Simulation summary

- Ge-I, Sb(Ge)–V(Ge) complex, at the measured lattice, charge -2, spin 1/2, about Cs symmetry, nucleus: Ge with 4 Ge at 2.45 to 2.46 Å, 4.28 Å from the atom with the most spin, mean of 2 alike: DD-PBE0 on HSE06 geometries (remark: probably depends on the cell's size; the isotropic part lacks core polarization) isotropic ⁷³Ge hyperfine constant -3.07 MHz, ⁷³Ge axial hyperfine parameter b (defined by A∥ = a + 2b) -1.11 MHz
- rutile GeO2, Hg(Ge), charge 0, spin 1, about D2h symmetry, nucleus: Ge with 6 O at 1.84 to 1.91 Å, 3.49 Å from the atom with the most spin, mean of 4 alike: PBEsol on HSE06 geometries (remark: the isotropic part lacks core polarization) isotropic ⁷³Ge hyperfine constant -0.88 MHz, ⁷³Ge axial hyperfine parameter b (defined by A∥ = a + 2b) -0.19 MHz
- zinc-blende SiGe [F-43m], Co on Si's site, an ordered alloy, charge 0, spin 1/2, about C3v symmetry, nucleus: Ge with 1 Co at 2.35 Å and 3 Si at 2.40 Å, 2.35 Å from the atom with the most spin: DD-PBE0 on HSE06 geometries (remark: may be spin-contaminated; the isotropic part lacks core polarization) isotropic ⁷³Ge hyperfine constant -36.0 MHz, ⁷³Ge axial hyperfine parameter b (defined by A∥ = a + 2b) -3.82 MHz